Calculations on the (100) facet of CrIr (Pmma, No. 51) (12.5 Å film) with rMS-RPBEl (remark: doubtful: it includes the strain energy of another functional's geometry) yield a surface formation energy of 2.67 J m⁻².
With optPBE-vdW, we obtain for the (100) surface of Hf2Ni2Zn3 (C2/m) (4.1 Å film) (remark: doubtful: it includes the strain energy of another functional's geometry) a surface formation energy of 1.87 J m⁻².
With LDA, we obtain for the (100) facet of Cu8Sn (I4/mmm, No. 139) (7.8 Å film) (remark: doubtful: it includes the strain energy of another functional's geometry) a surface formation energy of 1.66 J m⁻².
Calculations on the (101) facet of scheelite ScVO4 (8.8 Å film) with HISS (remark: doubtful: it includes the strain energy of another functional's geometry) yield a surface formation energy of 0.88 J m⁻².